Calculated properties

| formula | symmetry | functional | remark | energy of mixing ΔE_mix (reference states: ScAuSn and ScAuGe, both in space group F-43m) [meV per atom] |
|---|---|---|---|---|
| tetragonal Au2 Ge1 Sc2 Sn1 | P-4m2 | AM05 | doubtful: it includes the strain energy of another functional's geometry | 13.35 |